{"compound": "α-cristobalite SiO2(101) surface with a coverage of 4.9 F/nm²", "system": "etch step (*O)2SiF2 + HCl(g) → (*O)SiClF2 + *OH (HCl breaking the Si-O back bond; once the site has reacted with 1 HF), 1.63 nm² surface cell", "method": "r2SCAN+rVV10", "remark": "charges from the smooth valence density", "Bader charge of the reacting Si atom at the transition state [e]": 3.23, "Bader charge of the reacting O atom at the transition state [e]": -1.54, "Bader charge of the reacting Cl atom at the transition state [e]": -0.62, "Bader charge of the reacting H atom at the transition state [e]": 0.58}
{"compound": "atomic C on the mixed Al/Rh-terminated RhAl(110) surface", "method": "optB88-vdW//rev-vdW-DF2", "remark": "the same calculation in rev-vdW-DF2 missed its lab check", "formation energy (reference species: CH4(g), H2(g)) [eV]": 2.81}
{"compound": "B in place of one Co atom in the top plane of the ferromagnetic Co(0001) surface", "method": "rev-vdW-DF2", "vertical offset of B above the highest atoms of the clean substrate [Å]": -0.36, "deviation of the boron atom from the regular lattice position [Å]": 0.36, "B–Co nearest-neighbour distance [Å]": 2.13, "Bader charge on B [e]": -0.35, "change in the slab's magnetic moment [μB]": -2.7, "maximal displacement magnitude among host atoms [Å]": 0.07}
{"compound": "reaction cyclo[C(CH3)N(CH3)SiN(CH3)]* → SiN(C(CH3)(NCH3))(CH3)* on Ir(111)", "method": "harmonic transition-state theory on optB88-vdW//rev-vdW-DF2", "remark": "the same calculation in rev-vdW-DF2 missed its lab check on barriers", "lg(k_fwd/s⁻¹) at 200 °C": 6.9, "lg(k_fwd/s⁻¹) at 300 °C": 8.0, "lg(k_fwd/s⁻¹) at 400 °C": 8.7, "log₁₀ of the backward rate constant kb (s⁻¹) at 300 °C": 5.8}
{"compound": "SiGe (space group F-43m) doped with 8.7×10²⁰ cm⁻³ C occupying 3.7% of the Si sublattice", "system": "chemically ordered alloy, periodic neutral impurities, r2SCAN lattice of the undoped host, spin-orbit coupling neglected", "method": "TASK on r2SCAN geometries", "remark": "not checked against measurements", "host-band free-carrier density normalised to the dopant density": 0.00}
{"compound": "monoclinic HfO2", "space_group": "P2_1/c, monoclinic", "system": "lithium on the hafnium site", "method": "r2SCAN with HSE06 band edges + a polaron self-interaction correction", "remark": "a charge may not be stable", "zero-phonon energy for electron capture at a centre of charge -2 [eV]": 4.09, "Franck-Condon shift dFC for capture of an electron by a center of charge -2 [eV]": 1.22, "average phonon energy for electron capture in charge state -2 [meV]": 49, "HR factor S, lower limit (e⁻ capture, charge state -2)": 24.9, "classical ΔEb for nonradiative electron capture at charge -2 [eV]": 1.70, "PL band width W(300 K) for electron capture by the -2 state [eV]": 0.67}
{"compound": "gas-phase reaction Mo(OEt)6 → Mo(OEt)5 + OEt", "method": "ωB97M(2)//PBE0-D3(BJ)", "remark": "not checked against measurements", "bond dissociation energy at 298 K (as an enthalpy) [kJ mol⁻¹]": 237.2}
{"compound": "Si-O cleavage by HF(aq) in Si(SiH3)3-OH (cluster model of Si)", "system": "3 extra explicit H2O, [etchant] = 1 M, associative pathway", "method": "DLPNO-CCSD(T)/CBS//B3LYP-D4 plus ωB97M-V/SMD solvation", "remark": "this method missed its lab check; in ωB97M-V/SMD it lies below a neighboring minimum, so is no barrier from that side", "Gibbs energy change from the separated reactants to transition state 2 (Si–O bond scission accompanied by 2 hydrogen transfers) at 25 °C [kJ mol⁻¹]": 81.0}
{"compound": "wurtzite GaN", "system": "hydrogen in an interstitial position complexed with iron on the gallium site, charge 0, spin 2, about Cs symmetry, nucleus: N with 3 Ga at 1.92 to 1.94 Å and 1 Fe at 1.94 Å, 1.94 Å from the atom with the most spin", "method": "r2SCAN on HSE06 geometries", "CQ(¹⁴N) [MHz]": -1.22, "integrated spin magnetization in the atom's Voronoi volume [electrons]": 0.128}
{"compound": "interstitial H2 in amorphous In-Zn-O (In:Zn = 5:1)", "system": "mean over sites beside voids", "method": "HISS", "remark": "a learned potential made the glass; not checked against measurements", "minimum activation energy for one-step splitting of H2 into one metal-bonded H and one OH group at charge 0 [eV]": 0.83, "smallest site-to-site hopping barrier of H2 (one hop, charge 0) [eV]": 0.88}
{"compound": "RhSi", "space_group": "P2_13, cubic", "system": "free-standing [110] nanowire (d = 0.59 nm), 14-atom Rh7Si7 repeat unit", "method": "DFT (r2SCAN)", "g(EF), electronic density of states per atom at the Fermi level [states/(eV atom)]": 0.574}
{"compound": "free-standing rock-salt (Fm-3m) MgO(100) slab with 9 cation layers", "system": "zero adsorbate coverage", "method": "r2SCAN+rVV10", "remark": "not checked against measurements", "avg. cation Bader charge, cation layer no. 1 from surface, avg. of both faces [e]": 1.68, "avg. cation Bader charge, cation layer no. 2 from surface, avg. of both faces [e]": 1.67, "avg. cation Bader charge, cation layer no. 3 from surface, avg. of both faces [e]": 1.67, "avg. cation Bader charge, cation layer no. 4 from surface, avg. of both faces [e]": 1.67, "avg. cation Bader charge, cation layer no. 5 from surface, avg. of both faces [e]": 1.67}
{"compound": "the reaction Ru(CH2CHCHCH2)(PhEt)* → Ru(CH2CHCHCH)(PhEt)* + H* on Ru(10-15)", "system": "PhEt: ethylbenzene", "method": "harmonic transition-state theory on r2SCAN+rVV10//rev-vdW-DF2", "remark": "the same calculation in rev-vdW-DF2 missed its lab check on barriers", "lg(k_fwd/s⁻¹) at 200 °C": 5.9, "lg(k_fwd/s⁻¹) at 300 °C": 7.1, "lg(k_fwd/s⁻¹) at 400 °C": 7.9, "log10 of the reverse rate constant in s⁻¹ at 300 °C, per site at unit coverages": -9.1, "log10 of the reactive uptake coefficient per gas-surface collision at T = 300 °C": 0.0}
{"compound": "EtSH adsorbed on bare monoclinic ZrO2(-111)", "system": "undissociated, 0.75 molecules/nm²", "method": "RPBE-D3//r2SCAN+rVV10", "remark": "not checked against measurements", "Ead (negative values indicate attraction to the surface) [eV]": -0.95}
{"compound": "amorphous InGaZnO4", "system": "O atom (bonded to 1 In, 1 Ga and 1 Zn; 2.93 Å from the defect) at an O vacancy (charge 0; the missing O was bonded to 3 In and 1 Zn; nearest metals In at 1.3 Å, In at 2.1 Å, Zn at 2.2 Å, In at 2.9 Å and Ga at 3.0 Å)", "method": "DFT (r2SCAN)", "remark": "such values missed their lab check; a learned potential made the glass", "¹⁷O quadrupole coupling C_Q (eQV_zz/h) [MHz]": 4.87, "quadrupole asymmetry parameter η": 0.81}
{"compound": "silicon dangling bond with three carbon back bonds near the interface between SiO2 and the polar surfaces of 4H-SiC", "system": "0.8 Å into the 4H-SiC from interface 1, the Si face, (0001), of 4H-SiC against SiO2, total charge +1, reaction: Si-H + H in a bond of the channel → bare Si + H2", "method": "r2SCAN + transition-state theory with a kT/h prefactor", "remark": "one path at one site in one model; the H2 is bound to the site; the same calculation in HSE06 missed its lab check", "base-10 logarithm of the zero-point-corrected forward rate in s⁻¹ at 125 °C": 8.0, "base-10 logarithm of the zero-point-corrected forward rate in s⁻¹ at 400 °C": 10.2, "zero-point-corrected log10 of the reverse reaction rate in s⁻¹ at 125 °C": 2.1, "zero-point-corrected log10 of the reverse reaction rate in s⁻¹ at 400 °C": 6.8}
{"compound": "otherwise H-saturated Si(110)", "system": "reaction SiH2Cl* + H* → SiH2* + HCl(g) (elimination from an adsorbed fragment; the group's Cl leaves with the other site's H) at two bonded surface atoms (Ge-SiH2Cl and Ge-H), 1.25 nm² surface cell", "method": "HSE06-D3(BJ)//r2SCAN+rVV10 with a ωB97M-V cluster correction", "remark": "not checked against measurements; the path's product lies well above the lowest", "energy of reaction to the separated products [eV]": 3.07}
{"compound": "the aqueous cleavage of the Si-Si bond of Si(GeH3)(SiH3)(OH)-SiH3 (a cluster model of SiGe) by HF2⁻", "system": "3 further explicit waters, etchant at 1 mol/L, associative path", "method": "LC-ωPBE-D3(BJ)/SMD//B3LYP-D4", "remark": "this method missed its lab check", "G_rel of the reactant complex (RC) at 25 °C, with the infinitely separated reactants set to zero [kJ mol⁻¹]": 22.0, "Gibbs free energy of the first transition state (Si-F bond formation and 2 H transfers) relative to the separated reactants at 25 °C [kJ mol⁻¹]": 61.6, "free-energy difference at 25 °C (first intermediate, an adduct, minus separated reactants) [kJ mol⁻¹]": 52.7, "relative Gibbs energy ΔG of INT2 (bond cleaved, incoming group bound to the central atom, 25 °C, separated reactants as zero) [kJ mol⁻¹]": 82.0, "G_rel of the 3rd TS (2 H transfers, T = 25 °C, separated reactants as reference) [kJ mol⁻¹]": 85.3, "Gibbs free energy change from the separated reactants to the product complex at 25 °C [kJ mol⁻¹]": -71.5}
{"compound": "gaseous RuCpCl", "system": "name: chloro(cyclopentadienyl)ruthenium", "method": "ωB97X-D3(BJ)", "Ru Hirshfeld charge [e]": 0.36, "total Hirshfeld charge of the cyclopentadienyl group [e]": -0.04, "Cl Hirshfeld charge [e]": -0.32}
{"compound": "gas-phase reaction Zr(MeCp)Et3 → Zr(MeCp)Et2 + Et", "method": "a collision-limit estimate on ωB97M-V//PBE0-D3(BJ)", "remark": "not checked against measurements", "log10 of an upper bound on the high-pressure rate constant in s⁻¹ at 200 °C": -9.4, "log10 of an upper bound on the high-pressure rate constant in s⁻¹ at 300 °C": -4.3, "log10 of an upper bound on the high-pressure rate constant in s⁻¹ at 400 °C": -0.7}
{"compound": "aqueous cleavage of the Si-O bond of Si(CH2NH2)(OH)2-OSiH3 (a cluster model of a low-k film or a silane's monolayer) by water", "system": "in neat water with 3 additional explicit waters, associative route", "method": "ωB97M-V/SMD//B3LYP-D4", "remark": "this method missed its lab check", "reactant complex (RC) electronic energy relative to infinitely separated reactants [kJ mol⁻¹]": -65.9, "ΔE_elec of TS1 (Si–O formation, H transfer) vs. separated reactants [kJ mol⁻¹]": -18.0, "E_elec rel. to isolated reactants (INT, adduct) [kJ mol⁻¹]": -64.8, "electronic energy of the silicon–oxygen bond cleavage transition state (TS2) referenced to the infinitely separated reactants [kJ mol⁻¹]": -35.6, "ΔEel(separated reactants → product complex) [kJ mol⁻¹]": -63.2}
{"compound": "a-In2O3", "system": "O atom (bonded to 4 In; 2.67 Å from the defect) at an O vacancy holding two H (charge 0; as two H on metals; the missing O was bonded to 4 In; nearest metals In at 1.8 Å, In at 2.4 Å, In at 2.5 Å, In at 3.1 Å and In at 3.7 Å)", "method": "DFT (r2SCAN)", "remark": "not checked against measurements; a learned potential made the glass; with the core hole its sign may differ", "O 1s XPS binding energy shift (initial-state approximation) referenced to the mean of all O sites in the defect-free film [eV]": -0.62, "change in the atom's initial-state O 1s binding energy on introducing the defect [eV]": 0.11}
{"compound": "amorphous 2:1:1 indium-gallium-zinc oxide", "system": "O atom (bonded to 4 In; 3.95 Å from the defect) at an O vacancy (charge +2; the missing O was bonded to 1 In, 1 Ga and 2 Zn; nearest metals Zn at 1.9 Å, Ga at 2.0 Å, In at 2.0 Å, Zn at 2.7 Å and Zn at 3.7 Å)", "method": "LAK on r2SCAN geometries", "remark": "such values missed their lab check; a learned potential made the glass; includes a lasting rearrangement of the glass", "¹⁷O quadrupole coupling C_Q (eQV_zz/h) [MHz]": 2.57}
{"compound": "HfCl4 adsorbed on fluorinated bixbyite Y2O3(111), with 3.1 bridging F per nm²", "system": "coverage 0.52 per nm², intact", "method": "r2SCAN+rVV10", "remark": "partly dissociated, with a bond stretched by over 18%", "deformation energy of the substrate [eV]": 2.71, "adsorbate contribution to the deformation energy [eV]": 3.87, "interaction term of the adsorption energy, with adsorbate and surface in their deformed geometries [eV]": -9.79, "nonlocal vdW term of the adsorption energy [eV]": -0.58, "zero-point vibrational energy difference upon adsorption [eV]": 0.02, "highest adsorbate harmonic frequency [cm^-1]": 333}